Computed values

Calculations on bond scission in adsorbed CH3CCH yielding CH2CCH* + H* on the Si/Ti-terminated (131) plane of the C54 polymorph of TiSi2 (Miller indices for a < b < c) with optB88-vdW//rev-vdW-DF2 (remark: not checked against measurements) yield a reaction energy (each species adsorbed separately) of 0.22 eV.
Calculations on a B atom (bonded to 4 H and B; 2.5 Å above the adsorbate-free surface's top heavy atom) of intact adsorbed B2H6 on monoclinic HfO2 with a fluorinated (001) face carrying bridging fluorine at an areal density of 7.6 nm⁻² (surface coverage 0.95 nm⁻²) with r2SCAN ΔSCF on r2SCAN+rVV10 geometries (remark: not checked against measurements; one of several forms of this termination; the surface is metastable, as it has a lower form; at best metastable, as a reacted form is lower) yield a core-level B 1s binding-energy shift (relative to B bonded to 4 H and B in gaseous B2H6) of -0.70 eV, an initial-state part of the B 1s shift (relative to B bonded to 4 H and B in gaseous B2H6) of 0.56 eV and a final-state (screening) part of the B 1s shift (relative to B bonded to 4 H and B in gaseous B2H6) of -1.26 eV.
Calculations on Mg on In's site next to a vacancy of In in bixbyite In2O3 (Ia-3) (on the In site with 6 O neighbours at a mean 2.18 Å and the In site with 6 O neighbours at a mean 2.19 Å, net spin 3 μB at charge +1 and 2 μB at charge 0) with r2SCAN (remark: the same atoms are lower as another defect; such barriers missed their lab check, and real ones can be far lower) yield a Marcus capture barrier (electron capture at charge +1) of 0.62 eV.
With HSE06 ΔSCF on r2SCAN+rVV10 geometries, we obtain for a C atom (in C2F3O2; bonded to 2 O and C) of the adsorbed product of the step OH* + CF3COOH → O2CCF3* + H2O on hydroxylated (010) surface of β-Ga2O3 with OH densities of 5.8 nm⁻² (terminal) and 5.8 nm⁻² (bridging) (surface coverage 0.73 nm⁻²) (remark: not checked against measurements; the product may have lower forms; less sure, as electrons probably drifted into a level that the hole pulls down) a core-level C 1s binding-energy shift (relative to C bonded to 2 O and C in gaseous CF3COOH) of -2.09 eV.
Calculations on a vacancy on the selenium sublattice in sphalerite ZnSe (N↑ − N↓ equivalent to 0 μB at q = +2 and 1 μB at q = +1) with r2SCAN (remark: one charge is never the lowest (negative U); from an extrapolated curve; such values missed their lab check) yield a relaxation energy (charge +1, from the geometry of charge +2) of 0.77 eV.
With binary-encounter-Bethe (BEB) theory on G0W0 levels//ωB97X-D3(BJ), we obtain for gaseous TiF4(PMe3) (name: tetrafluoro(trimethylphosphine)titanium) (remark: not checked against measurements) a total electron-impact ionization cross section at 10 eV of 0.00562 Å², a total electron-impact ionization cross section at 12 eV of 0.258 Å², a total electron-impact ionization cross section at 15 eV of 1.11 Å², a total electron-impact ionization cross section at 20 eV of 5.18 Å², a total electron-impact ionization cross section at 30 eV of 11.7 Å² and a total electron-impact ionization cross section at 50 eV of 17.8 Å².
Calculations on manganese on the gallium site neighboring a fluorine interstitial defect in wurtzite GaN (No. 186) (charge -1, spin 2, about Cs symmetry, nucleus: Ga with 4 N at 1.89 to 1.96 Å, 3.22 Å from the atom with the most spin, mean of 2 alike) with HSE06 (remark: the isotropic part lacks core polarization) yield a principal ⁶⁹Ga hyperfine value (smallest in size) of 8.12 MHz, a principal ⁶⁹Ga hyperfine value (middle in size) of 9.08 MHz and a principal ⁶⁹Ga hyperfine value (largest in size) of 10.6 MHz.
Calculations on Ga/Gd co-doped rocksalt AlN with 8.33% Ga and 8.33% Gd on the cation sites (unstressed, disorder represented by a single Al40Ga4Gd4N48 quasirandom cell) with PBEsol (remark: not checked against measurements) yield a lattice constant a of 4.168 Å.
Calculations on Nb on Zr's site next to a vacancy of Zr in rock-salt ZrN (Fm-3m) (in the lowest form on its migration path) with RPBE (remark: a rival form or path lies close; not checked against measurements) yield a lowest principal value of the elastic dipole (positive if it expands the crystal) of -9.2 eV, a middle principal value of the elastic dipole (positive if it expands the crystal) of -8.6 eV and a highest principal value of the elastic dipole (positive if it expands the crystal) of -8.6 eV.
With harmonic transition-state theory on r2SCAN+rVV10//rev-vdW-DF2, we obtain for the reaction Rh(cod)(Cp)* → Rh(cyclo[CH2CH2CHCHCH2CHCHCH])(Cp)* + H* on Rh(211) precovered with 7.9 O per nm² (1.78 nm² cell, cod: 1,5-cyclooctadiene) (remark: the same calculation in rev-vdW-DF2 missed its lab check on clean surfaces' barriers; the barrier may be too high, as the path starts above the reactants' lowest state; the layer rearranges into a higher form than its reference, and a lower one may exist; the slab's lower magnetic state isn't used; may be too fast, as any rise to the separated fragments isn't counted) a log10 of the reaction probability per collision from the gas (300 °C, if the layer doesn't block it) of -0.5.
With optB88-vdW//rev-vdW-DF2, we obtain for Ru(EtCp)(dmpd) adsorbed on Ru(0001) precovered with 7.5 CO per nm² (1.59 nm² cell, dmpd: 2,4-dimethylpentadienyl) (remark: the same calculation in rev-vdW-DF2 missed its lab check on clean surfaces) an adsorption energy (negative if bound) of -1.74 eV and a change in adsorption energy from the clean surface (positive if weaker) of -0.25 eV.
With HSE06 on r2SCAN geometries, we obtain for an O vacancy holding one H (charge 0; as H on metal; the missing O was bonded to 3 Ga; nearest metals Ga at 1.8 Å, Ga at 2.1 Å, Ga at 2.1 Å, In at 3.2 Å and Ga at 3.4 Å) in amorphous In-Ga oxide (In:Ga = 1:5) (remark: not checked against measurements; a learned potential made the glass; it may ionize in a larger cell; this form is never the stable one in HSE06) a standard deviation of the whole ESR pattern from In, Ga and H hyperfine splittings of 81.7 mT, a standard deviation of the whole ESR pattern from In, Ga and H hyperfine splittings (without the nucleus that adds most) of 21.9 mT and a participation ratio of the spin (as a share of a cell of about 180 atoms) of 0.039.
Calculations on CO adsorbed on fluorinated monoclinic ZrO2(001) with 7.5 bridging F per nm² (adsorbed as the whole molecule, 0.93 per square nanometre) with r2SCAN+rVV10 yield a deformation energy of the surface of 0.07 eV, a deformation energy of the adsorbate of 0.00 eV, an interaction energy of the deformed adsorbate and surface of -0.64 eV, a nonlocal dispersion term of the adsorption energy of -0.13 eV, a zero-point energy change on adsorption of 0.05 eV and a highest harmonic wavenumber of the adsorbate of 2242 cm-1.
With r2SCAN, we obtain for vacancy-assisted nickel migration in titanium aluminum carbide Ti2AlC (No. 194) (substitutional on the Al site, paired with V_Al) (remark: this method missed its lab check; a lower path may be missing) an activation energy of diffusion at a fixed vacancy concentration of 0.73 eV.
With r2SCAN+rVV10, we obtain for the band of the symmetric N-H stretch of NH2 bonded to Si (one mode per cell) at the reacting site after the step N-H* + Hf(NMe2)4 → N-Hf(NMe2)3* + HNMe2 on β-Si3N4(0001) with 6.0 NH2 and 6.0 NH per nm² (1.5 nm² cell) (remark: the product may have lower forms) a mean length of the stretching bonds of 1.013 Å and a Cartesian force constant between the bond's two atoms (along the bond) of 41.3 eV/Å².
With HSE06, we obtain for a Ga atom (bonded to 3 N at 1.95 to 2.02 Å; 1.8 Å from the defect's centre; 4.0 Å into the Al0.25Ga0.75N from the interface at the N face (000-1) of Al0.25Ga0.75N) at an N vacancy (charge -1; 3.3 Å into the Al0.25Ga0.75N from the interface at the N face (000-1) of Al0.25Ga0.75N) in a stack of Si3N4/Al0.25Ga0.75N (polar faces) (remark: one small model of the interface) an intrinsic-atomic-orbital (IAO) charge of Ga (ground state) of 0.60 e.
Calculations on the band of the antisymmetric deformation of CH3 bonded to Si (6 modes per cell) at the reacting site before the step O-SiMe3* + ZrCl4 → O-ZrCl3* + SiMe3Cl (earlier: SiMe3(NMe2) binds at O-H and loses NMe2 as HNMe2) on α-cristobalite SiO2(101) slab bearing 4.9 single silanols (≡Si-OH) per square nanometer of surface (1.6 nm² supercell) with r2SCAN+rVV10 (remark: such values missed their lab check in r2SCAN+rVV10) yield a harmonic wavenumber (intensity-weighted mean) of 1455 cm-1 and a harmonic wavenumber with D in place of H of 1049 cm-1.
With r2SCAN, we obtain for an In atom (with a share of the trapped electrons; neighbours O at 2.16, 2.18, 2.23, 2.24 and 2.25 Å; nearest metal Zn at 2.92 Å; 1.94 Å from the defect) at an O vacancy with one H 3.4 Å away (charge -1; as H on metal; the missing O was bonded to 3 In and 1 Zn; the metals nearest to the vacant site are Zn at 1.6 Å, In at 1.9 Å, In at 1.9 Å, In at 2.8 Å and In at 3.4 Å) in amorphous In-Zn oxide (In:Zn = 1:1) (remark: such values missed their lab check, which had only other elements; a learned potential made the glass; it may ionize in a larger cell; metals trap two of the electrons, and in HSE06 such forms are almost never as stable as charge +1; the sign means little, as η is near 1) a quadrupole coupling C_Q of ¹¹⁵In of 59 MHz and a field-gradient asymmetry η of 0.81.
Calculations on the reaction Al(C2H5)F2* → AlF2* + C2H5* on Al-terminated D0₂₃-ZrAl3(110) with harmonic transition-state theory on r2SCAN+rVV10//rev-vdW-DF2 (remark: the same calculation in rev-vdW-DF2 missed its lab check on barriers) yield a log10 of the forward rate constant in s⁻¹ (200 °C) of 7.6, a log10 of the forward rate constant in s⁻¹ (300 °C) of 8.5, a log10 of the forward rate constant in s⁻¹ (400 °C) of 9.2, a log10 of the backward rate constant in s⁻¹ (300 °C, per site at unit coverages) of 12.4 and a log10 of the reaction probability per collision from the gas (300 °C) of 0.0.
With rev-vdW-DF2, we obtain for the band of the symmetric stretch of H bonded to B and Ge (one mode per cell) at the reacting site after the step B2H6(g) → BH3* + BH3(g) (at two bonded surface atoms (bare Ge and bare Ge)) on otherwise H-terminated Ge(110) (1.4 nm² supercell) (remark: the product may have lower forms) a harmonic wavenumber of 1889 cm-1.
Calculations on an isolated [0001] nanowire with a diameter of 0.42 nm, made of Ni-Al compound Ni2Al3 (No. 164) (modeled as a periodic Al3Ni2 cell of 5 atoms) with r2SCAN (remark: this method missed its lab check on elements' work functions; magnetic here, unlike the bulk, perhaps spuriously) yield a work function of 4.12 eV.
With HSE06, we obtain for the Mn adatom defect in free-standing monolayer MoS2 (2H phase) (remark: such sites, shapes and spins missed their lab check) a net spin moment (charge +2) of 5 μB, a distance from the Mn atom to its nearest neighbour, S (charge +2) of 2.39 Å, a height of the Mn atom above the sheet's outer atomic plane (charge +2) of 1.50 Å, a Bader charge of the Mn atom (charge +2) of 1.30 e, a net spin moment (charge +1) of 6 μB and a distance from the Mn atom to its nearest neighbour, S (charge +1) of 2.61 Å.
Calculations on an O atom (bonded to 1 In, 2 Ga and 1 Zn; 2.69 Å from the defect) at an O vacancy holding two H (charge 0; as two H on metals; the missing O was bonded to 3 Ga and 1 Zn; nearest metals Ga at 1.7 Å, Ga at 2.0 Å, Ga at 2.4 Å, Zn at 2.7 Å and Ga at 3.5 Å) in a-InGaZnO (In:Ga:Zn = 1:4:1) with LAK on r2SCAN geometries (remark: such values missed their lab check; a learned potential made the glass; the sign means little, as η is near 1) yield a quadrupole coupling C_Q of ¹⁷O of 2.35 MHz.
Calculations on a Mo atom (bonded to 6 F, and to O of the surface) of intact adsorbed MoF6 on hydroxylated wurtzite ZnO(0001) surface with 5.6 OH per nm² in bridge sites (surface coverage 0.92 nm⁻²) with HSE06 ΔSCF on r2SCAN+rVV10 geometries (remark: its lab check passed, but had no case like this; the slab has an unscreened polarization field; partly dissociated, with a bond stretched by over 18%; the slab's own field lowers the top's lines by roughly 0.2 eV against the substrate's; its calibration, in a metal, may not carry over; a bond of the surface opens; less sure, as electrons probably drifted into a level that the hole pulls down; functionals disagree widely; less sure for a transition metal in a compound) yield a core-level Mo 3d5/2 binding energy (from the vacuum level of the adsorbate-free surface, calibrated to one measured line) of 237.95 eV.